First-principles data

A 2D sheet of In4Se3S (space group #6) (1 layer thick) was studied in rVV10, where its cleavage energy equals 0.33 J/m2.
A neutral Y-on-Sc antisite in YSc2GaN (space group P4/mmm) (30-atom cell) was studied in DFT-r2SCAN, where its density of states within about 0.4 eV of the Fermi level equals 0.441 states/eV per atom.
Within SevenNet-l3i5 (machine-learned potential), AgYOSe (space group #166) is found to have a lowest optical phonon at the zone centre (negative if imaginary) of 63.30 cm⁻¹.
A 2D sheet of GaIn7Se5S3 (space group #6) (2 ML) was studied in PBEsol+D3(BJ) (remark: doubtful), where its electron affinity equals 4.36 eV.